compound; space group; case; functional; remark; result
Ge; -; S at a substitutional site neighboring the vacancy, at the measured lattice, charge -1, spin 1/2, about Cs symmetry, nucleus: Ge with 4 Ge at 2.45 to 2.49 Å, 4.33 Å from the atom with the most spin, mean of 2 alike; PBEsol on HSE06 geometries; "probably depends on the cell's size; sensitive to the k-mesh; the isotropic part lacks core polarization"; "⁷³Ge Fermi contact hyperfine interaction -6.69 MHz; b(⁷³Ge) (hyperfine tensor with A∥ = a + 2b) -1.79 MHz"
short-circuited Pt(111)/Hf₀.₅Zr₀.₅O₂(111)/Pt(111) capacitor with the film in the ferroelectric Pca2_1 phase; -; 6 cation planes thick, ordered alloy, fcc Pt strained to fit the film, abrupt single-domain model, polarization counted from cubic fluorite, with Si in place of all the outermost cations at its top interface, polarized away from the top interface; PBEsol on r2SCAN+rVV10 geometries; "not checked against measurements; an electrode reconstructed; rough, as the potential in the film isn't linear; the film became distorted at an interface"; normal component of the electric field within the film (negative if directed against the polarisation) -6.6 MV/cm
RuO₄/Pd(111), clean surface; -; coverage 0.95 per nm², intact; r2SCAN+rVV10; -; "net charge of the adsorbed species by Bader partitioning -0.81 e; change in work function on adsorption (ΔΦ) 0.60 eV"
clean Mo(100) surface after addition of 1.3 S/nm²; -; recoil ejection of S from the surface, kick along the outward normal to the S atom, which has 5 S-Mo bonds to the surface and is outermost, 0.79 nm² cell at 0 K; r2SCAN molecular dynamics; "not checked against measurements; r2SCAN probably overstates the slab's magnetism"; "estimated outward kinetic energy of the ejected S atom after a recoil of 7.391 eV 0.22 eV; estimated outward kinetic energy of the ejected S atom after a recoil of 10.02 eV 2.93 eV"
H-capped diamond(111) (one H on every first-layer C) with adsorbed O₂; -; coverage 1.14 per nm², intact; RPBE-D3//r2SCAN+rVV10; "not checked against measurements; the gap nearly closes, so it's sensitive to the cell and method"; binding energy to the surface (negative if bound) -0.11 eV
reaction Cu(hfac)(cod)* → Cu(cyclo[CH2CH2CHCHCH2CHCHCH])(hfac)* + H* on Al-terminated θ-CuAl2(001) precovered with 1.6 hfac per nm²; -; 1.83 nm² cell, cod: 1,5-cyclooctadiene, hfac: hexafluoroacetylacetonate; harmonic transition-state theory on optB88-vdW//rev-vdW-DF2; "the same calculation in rev-vdW-DF2 missed its lab check on clean surfaces' barriers; the surface itself rearranges; the layer rearranges into a higher form than its reference, and a lower one may exist; an adsorbed state may be short-lived; it may split as it lands; the barrier may be far too high, as the path may not begin at the reactant's lowest pose; the barrier may be too low, as DFT didn't follow the whole path; may be too fast, as any rise to the separated fragments isn't counted"; "log10 k_fwd (s⁻¹) at 200 °C -4.7; log10 k_fwd (s⁻¹) at 300 °C -1.5; log10 k_fwd (s⁻¹) at 400 °C 0.7"
amorphous InGaO_x (In/Ga = 1/5); -; O atom (neighbours Ga at 1.82 Å (which has 5 O), Ga at 2.07 Å (6 O), In at 2.08 Å (5 O)), defect-free, quenched sample 1, 1 eV broadening, energy scale calibrated to ZnO's measured peak; LAK with a full core hole on r2SCAN geometries; "not checked against measurements; a learned potential made the glass"; "peak absorption cross section at the oxygen K edge (1st peak out of 2) 0.78 Mb; O K-edge XAS intensity at the top of peak 2 of 2 (as a cross section) 1.12 Mb"
monoclinic ZrO₂; P2₁/c, #14; Cl replacing O neighboring Y replacing Zr, charge +1, spin 1/2, on the O site with 3 Zr at a mean 2.09 Å, about C1 symmetry, nucleus: Zr with 6 O at 2.04 to 2.23 Å and 1 Cl at 2.57 Å, 4.92 Å from the atom with the most spin; HSE; "this charge is never the stable one; the isotropic part is numerically unsure by about 3 MHz; the isotropic part lacks core polarization"; ⁹¹Zr isotropic hyperfine coupling constant -9.81 MHz
bulk AgCl crystal; Fm-3m; etch reaction AgCl(s) + C2H6(g) → Ag(C2H5)(g) + HCl(g); ωB97M-V//r2SCAN+rVV10; only r2SCAN+rVV10 has a lab check's verdict; energy change of the overall reaction per etched atom 4.10 eV
wurtzite GaN; P63mc; Ge on Ga's site next to Li on Ga's site, charge 0, spin 1/2, about Cs symmetry, nucleus: N with 4 Ga at 1.95 Å, 2.99 Å from the atom with the most spin; HSE; -; "¹⁴N A-tensor eigenvalue of smallest magnitude 1.40 MHz; ¹⁴N principal hyperfine coupling constant (middle by magnitude) 1.43 MHz; principal ¹⁴N hyperfine coupling constant of largest magnitude 9.13 MHz; core-polarization correction to the ¹⁴N Fermi-contact hyperfine coupling -2.47 MHz"
amorphous InGaO_x (In/Ga = 1/1); -; "O atom (bonded to 1 In and 2 Ga; 3.67 Å from the defect) at an O vacancy with one H 2.6 Å away (charge -1; as H on metal; the missing O was bonded to 2 In and 1 Ga; the metals nearest to the vacant site are Ga at 1.6 Å, In at 1.9 Å, In at 2.0 Å, Ga at 3.6 Å and In at 3.7 Å)"; HSE06 on r2SCAN geometries; "such values missed their lab check; a learned potential made the glass; metals trap two of the electrons, and in HSE06 such forms are almost never as stable as charge +1"; ¹⁷O quadrupolar coupling constant C_Q 5.50 MHz
V_O with added N near the a-ZrO₂/a-Al₂O₃ interface; -; 0.1 Å into the amorphous Al2O3 from interface 1; HSE; one site in one model; "total spin magnetization in charge state -1 0.00 μB; d(N–Al), shortest bond of the N atom, q = -1 1.917 angstrom; intrinsic atomic orbital charge, N atom, q = -1 -1.03 e"
wurtzite ZnO with Se on 4.17% of the anion sites; -; stress-free, Zn48O46Se2 cell, lowest unconstrained path found for polarization reversal in 48 formula units; DFT-LDA; not checked against measurements; polarization reversal barrier 63.8 meV per formula unit
monoclinic HfO₂; P2₁/c, #14; Si replacing Hf neighboring an O vacancy defect, on the O site with 3 Hf neighbours at a mean 2.08 Å, net spin 1 μB at charge +1 and 0 μB at charge 0, in a metastable form at charge 0; DD-r2SCAN; "one charge is never the lowest (negative U); such barriers missed their lab check, and real ones can be far lower"; "classical electron capture barrier at charge +1 from the configuration coordinate diagram 0.04 eV; Eb (Marcus), electron capture, q = +1 0.00 eV"
amorphous InGaZnO4; -; "Zn atom (bonded to 5 O; 3.00 Å from the defect) at an O vacancy with one H 2.7 Å away (charge -1; as H on metal; the missing O was bonded to 1 In and 3 Zn; the metals nearest to the vacant site are In at 1.4 Å, Zn at 2.2 Å, Zn at 2.4 Å, Zn at 3.0 Å and In at 3.2 Å)"; r²SCAN; "not checked against measurements; a learned potential made the glass; metals trap two of the electrons, and in HSE06 such forms are almost never as stable as charge +1; includes a lasting rearrangement of the glass; without the cell's charged background, about 0.2 eV higher per unit of positive charge; with the core hole its sign may differ"; "Zn 1s BE shift (initial state only) vs. mean Zn BE of the defect-free film 0.47 eV; Zn 1s BE shift (initial state only, same atom, defective minus pristine) 0.41 eV"
ZrSiO₄; I4₁/amd, #141; Mn interstitial; HSE; "a lower state may be missing; this method missed its lab check"; highest stable charge q 4 e
W(110), with half a layer of O in threefold hollows (2×1); -; "Ru atom (in O2Ru; bonded to 2 O, and to 3 W of the surface) of reacted RuO4 (split into O2Ru (on W) and 2 × O (on W)), coverage 0.88 per nm²"; RPBE ΔSCF on r2SCAN+rVV10 geometries; "its lab check passed, but had no case like this; its calibration, in a metal, may not carry over; other products may be lower; less sure for a transition metal in a compound"; Ru 3d5/2 core-level binding energy relative to EF (calibrated against one experimental peak) 279.12 eV
N substituting for O near the a-Al₂O₃/a-InGa₃Zn₂O₈ interface; -; 6.3 Å into the amorphous InGa3Zn2O8 from interface 1, at a site bonded to 1 Ga + 2 In + 1 Zn; r²SCAN; "one site in one model; a metastable level in HSE06; the glass itself may hold the carrier; includes a wider rearrangement of the stack; a lower state of another sort isn't counted; not converged with the cell's size; an unsure charge correction; the same calculation in HSE06 missed its lab check"; "(+5/+4) charge transition level above the VBM of amorphous InGa₃Zn₂O₈ 1.25 eV; (+4/+3) charge transition level above the VBM of amorphous InGa₃Zn₂O₈ 1.37 eV"
beta-Ga₂O₃; C2/m, #12; Ca replacing Ga neighboring an O vacancy defect, charge +2, spin 1/2, on the Ga site with 4 O at a mean 1.84 Å and the O site with 3 Ga at a mean 1.91 Å, about C1 symmetry, nucleus: Ga with 6 O at 1.92 to 2.08 Å, 2.06 Å from the atom with the most spin; r2SCAN on HSE06 geometries; "the isotropic part lacks core polarization; in a test radical the isotropic part was over 25% off the all-electron value"; "A_iso(⁶⁹Ga) -49.5 MHz; ⁶⁹Ga anisotropic hyperfine parameter b (A∥ = a + 2b) -0.51 MHz"
zircon-type HfSiO₄; -; P replacing Si neighboring Y replacing Hf, charge +1, spin 1/2, about Cs symmetry, nucleus: O with 1 Si at 1.63 Å and 2 Hf at 2.13 to 2.26 Å, 2.7 Å from the atom with the most spin, mean of 2 alike; HSE; -; "¹⁷O HFC principal value Aii (lowest in magnitude) 2.22 MHz; intermediate-magnitude principal value of the ¹⁷O hyperfine tensor 2.46 MHz; ¹⁷O HFC principal value Aii (greatest in magnitude) -20.3 MHz; A_iso^core(¹⁷O) 6.14 MHz"
bulk AlF₃ crystal; R-3c; etch reaction AlF3(s) + CH3COOH(g) → AlF2(CH3COO)(g) + HF(g); rev-vdW-DF2//r2SCAN+rVV10; only r2SCAN+rVV10 has a lab check's verdict; energy change of the overall reaction per etched atom 2.42 eV
GaP; -; N replacing P neighboring the H interstitial, charge 0, spin 1/2, about C3v symmetry, nucleus: P with 4 Ga at 2.35 to 2.36 Å, 5.81 Å from the atom with the most spin, mean of 3 alike; r2SCAN on HSE06 geometries; the isotropic part lacks core polarization; "isotropic hfcc a(³¹P) 61.8 MHz; b(³¹P) (A∥ = a + 2b) 6.13 MHz"
F on N's site with added H near the interface of Si3N4 on the polar faces of GaN; -; 6.1 Å into the GaN from interface 1, the Ga face, (0001), of GaN against Si3N4; TASK; "one site in one model; a metastable level in HSE06; the same calculation in HSE06 missed its lab check"; "defect transition level (+3/+2) above EV of GaN 2.31 eV; defect transition level (+2/+1) above EV of GaN 0.06 eV"
gas-phase ion-pair formation e⁻ + BMe2(NiPr2) → BMe2⁻ + NiPr2⁺ (rearranged) + e⁻; -; -; ωB97M-V//ωB97X-D3(BJ); not checked against measurements; 0 K thermochemical threshold energy 9.70 eV
gaseous silicon difluoride (SiF2); -; Si atom (bonded to 2 F), isolated molecule; all-electron r2SCAN ΔSCF on r2SCAN+rVV10 geometries; -; Si 2p3/2 chemical shift referenced to the silicon atom bonded to 4 H in the free SiH₄ molecule 2.80 eV
AlTi₂N; P6₃/mmc, #194; vanadium interstitial; optB86b-vdW on r2SCAN geometries; not checked against measurements; dissolution energy of V, referenced to bulk V 3.17 eV
(CH₃)₂NNH₂ adsorbed on Rh(111) already carrying 9.9 CO adsorbates per square nanometre; -; 1.01 nm² cell; optB88-vdW//rev-vdW-DF2; the same calculation in rev-vdW-DF2 missed its lab check on clean surfaces; "ΔE_ads (negative for stable adsorption) -1.66 eV; adsorption energy relative to that on the clean surface (positive = destabilized) 0.06 eV"
the aqueous cleavage of the Si-N bond of Si(OH)3-NHSi(OH)3 (a cluster model of silicon nitride) by H2F3⁻; -; 3 further explicit waters, etchant at 1 mol/L, an alternative to the lowest path found, associative path; r2SCAN-D4/SMD//B3LYP-D4; "this method missed its lab check; ωB97M-V's Si-N barriers are far below those from measured etch rates"; largest free energy barrier at 25 °C measured from the reactants or any preceding minimum 48.1 kJ/mol
ZnSe; -; Al replacing Zn neighboring N replacing Se, charge 0, C3v symmetry, atom: the defect's N, with 1 Al and 3 Zn as neighbours; r²SCAN; -; "on-site force constant along the stiffest axis (all other atoms fixed) 19.1 eV/Å²; on-site IFC (intermediate axis, other atoms fixed) 11.2 eV/Å²; on-site force constant along the softest direction (all other atoms fixed) 11.1 eV/Å²"
dangling bond of Si3≡Si• type near the Si(001)/SiO₂ interface (model 3); -; 0.8 Å into the Si from interface 2, total charge 0, reaction: Si• + H2O → Si-OH + H; r2SCAN+rVV10 + transition-state theory with a kT/h prefactor; "one path at one site in one model; the bonds that change differ from those named; the released atom ends up bonded, not free; an end point may not be fully relaxed; the path dips below its end; the products have a lower arrangement; not checked against measurements"; "log10 of the reverse-reaction rate per second with zero-point vibrational energy correction, 125 °C 3.7; log10 of the reverse-reaction rate per second with zero-point vibrational energy correction, 400 °C 7.7"
gas-phase dissociation NbCl5(NCMe)⁻ (in loosely held pieces) → NbCl4(NCMe) + Cl⁻; -; NCMe: acetonitrile; ωB97M-V//ωB97X-D3(BJ); "not checked against measurements; the ion may have a lower form"; dissociation energy at 0 K 2.20 eV
reaction MoOCl₄* + SiCl₃* → MoOCl₃* + SiCl₄* on the Si-terminated Mo₅Si₃(110) surface; -; -; harmonic transition-state theory on rev-vdW-DF2; "this method missed its lab check on barriers; the barrier may be too low, as DFT didn't follow the whole path; a much lower path may exist"; "log10 of the forward rate constant in s⁻¹ at 200 °C, per site at unit coverages -0.6; log10 of the forward rate constant in s⁻¹ at 300 °C, per site at unit coverages 1.7; log10 of the forward rate constant in s⁻¹ at 400 °C, per site at unit coverages 3.3"